[PBE+U] hexagonal Na3Gd3IrAs4 [P6_3mc]: E_form = -0.8 eV per atom